Computed values

Task: estimate the HSE result for a two-dimensional crystal of BiSbSe3 (strained +4% along both in-plane axes).
Answer: calculated direct gap Eg,dir 1.386 eV

Q: What does GW (G0W0 from PBE) give for ordered Sn0.75Ge0.25Se [Pm] (+1% isotropic strain within the (001) plane)?
A: The calculated direct gap Eg,dir is 1.280 eV.